{"compound": "tetragonal BaNiRuAs2", "space_group": "I-4m2, No. 119", "system": "Mössbauer signal from 99Ru nuclei", "method": "DFT-r2SCAN", "Ru Mössbauer isomer shift with respect to ruthenium metal [mm/s]": -0.43, "signed quadrupole coupling constant (QCC) of Ru [mm/s]": -0.12, "Vzz at the Ru nucleus [×10²¹ V/m²]": -1.50, "EFG asymmetry (Ru)": 0.00}
{"compound": "Ru2PdGa3", "space_group": "Cmmm", "system": "99Ru Mössbauer spectrum", "method": "DFT-r2SCAN", "Ru Mössbauer isomer shift with respect to ruthenium metal [mm/s]": -0.65, "signed quadrupole coupling constant (QCC) of Ru [mm/s]": -0.08, "Vzz at the Ru nucleus [×10²¹ V/m²]": -1.00, "EFG asymmetry (Ru)": 0.19}
{"compound": "NbFeRuZn", "space_group": "I-4m2", "system": "99Ru Mössbauer spectrum", "method": "DFT-r2SCAN", "Ru Mössbauer isomer shift with respect to ruthenium metal [mm/s]": -0.13, "signed quadrupole coupling constant (QCC) of Ru [mm/s]": 0.14, "Vzz at the Ru nucleus [×10²¹ V/m²]": 1.78, "EFG asymmetry (Ru)": 0.00}
{"compound": "orthorhombic ScRuZn", "space_group": "Imma, No. 74", "system": "Mössbauer signal from 99Ru nuclei", "method": "DFT-r2SCAN", "Ru Mössbauer isomer shift with respect to ruthenium metal [mm/s]": -0.08, "signed quadrupole coupling constant (QCC) of Ru [mm/s]": -0.50, "Vzz at the Ru nucleus [×10²¹ V/m²]": -6.49, "EFG asymmetry (Ru)": 0.10}